{"formula": "Cd3Zn2Se3Te2", "sg": "Cm, #8", "case": "-1.5% uniaxial strain along [100]", "xc": "r2SCAN", "V/N [Å³/atom]": 28.5}